First-principles data

We ran evGW0@r2SCAN on monoclinic ordered In0.75Al0.25As in Pm and found that its calculated band gap is 0.9 eV. We ran HSE06 on 2H delafossite copper(I) aluminate (biaxial ε∥ = +2%, (11-20) plane) and found that its calculated band gap is 3.2 eV. When LaPtSi3 in I4mm (on the lattice of LaPtGe3) is calculated with HSE06, the calculated band gap is 0.0 eV. We ran r²SCAN on tetragonal InGeGaTe3 in I4mm (biaxial ε∥ = -1%, (100) plane) and found that its calculated band gap is 0.0 eV. When hexagonal AlNiLa in P-62m is calculated with HSE06, the calculated band gap is 0.0 eV. When AlNiLa (phase not stated) is measured, the band gap is 0 eV (a metal, no gap). When monoclinic InAlRbCsO4 in P2/m is calculated with DD-RSH-CAM, the calculated band gap is 5.3 eV. We ran HSE06 on CaIn2GaAl in I-4m2 and found that its calculated band gap is 0.0 eV. We ran optB86b-vdW on HgAt2 in P42/nmc and found that its calculated band gap is 0.2 eV. We ran HISS+SOC on trigonal Pt2ZrSSe5 in P3m1 (+1.5% [0001] uniaxial strain) (remark: doubtful) and found that its calculated band gap is 0.3 eV. We ran HSE06 on tetragonal Mg2SrPAs in I4mm and found that its calculated band gap is 1.2 eV. We ran r2SCAN+D3(BJ) on monoclinic TeSe2 in C2 (+0.8% [010] uniaxial strain) and found that its calculated band gap is 0.8 eV. When orthorhombic Ga2InP2Sb in Imm2 is calculated with HSE06, the calculated band gap is 0.8 eV.